At the PET-OMat-S (machine-learned potential) level, monoclinic YInSc2B2N6 (space group #8) shows a volume of 11.5 Å³ per atom.